r2SCAN+rVV10 run on I2 Na2 Sr1 Te1 (space group Pmmn) finished: electrons' distance to the next band at their edge = 0.03 eV, holes' least distance to the next band, among the states near their edge = 0.16 eV, hole mass in the lightest direction = 0.39 mₑ, distance from the holes' edge to the other spin's = 0.00 eV, holes' distance to the next band at their edge = 0.20 eV